PtNi6Sn in P-6m2, neutral Ni vacancy (site 2 of 2), 24-atom cell, from the pure elements by DFT (PBEsol) => formation energy 1.01 eV
Mg5Zn in Pmmm, Cd substituting for Zn, 1 in 12 by optB88-vdW => density of states within about 0.4 eV of the Fermi level 0.395 states/eV per atom
Al3Fe2Ni in P4/mmm, No. 123 by v2-sregTM => density of states within about 0.4 eV of the Fermi level 0.777 states/eV per atom, spin polarisation near the Fermi level -41.01 %, largest spin moment on one atom 0.387 μB
ScOI, Br substituting for I (2-fold site) in a sheet, 12.5% Br by optB88-vdW => computed widest gap near the Fermi level 1.891 eV, computed gap between filled and empty levels 1.891 eV
Cl3LiZn in C2/m, No. 12 by rVV10 => formation energy -1.58 eV per atom
InNSr (100) in P4/nmm, No. 129, 5.8 Å film by r2SCAN meta-GGA => electron affinity 3.43 eV
Rb4KNaSb2 in P-6m2, As substituting for Sb (next to 3 K and 8 Rb), 1 in 8 by HSE06 hybrid DFT => computed widest gap near the Fermi level 0.657 eV, computed gap between filled and empty levels 0.657 eV
Ge6InTe8 in R-3, No. 148, freestanding sheet, 1 layer by DFT-LDA (remark: doubtful: it includes the strain energy of another functional's geometry) => formation energy 0.10 eV per atom
FeGaPt2 in I4/mmm, No. 139, neutral Pt vacancy (V_Pt), 32-atom cell, from the pure elements by PET-OMat-S (machine-learned potential) => formation energy 1.49 eV
B2Rh5Sc2Si in P4/mbm, No. 127, Sb incorporated on the Si sublattice (Sb_Si), 1 in 4 by DFT (PBEsol) => substitution energy 1.18 eV
In3AlP4 in R-3m by r2SCAN meta-GGA => lattice constant a 3.807 Å, lattice constant c 37.41 Å
Cd5SeTe4 in I-4m2, No. 119 by Stillinger-Weber (force field) => shear modulus (Hill average) 21.51 GPa, Young's modulus (Hill average) 55.60 GPa, elastic constant C11 75.19 GPa, elastic constant C12 25.02 GPa, elastic constant C13 33.39 GPa, elastic constant C33 67.29 GPa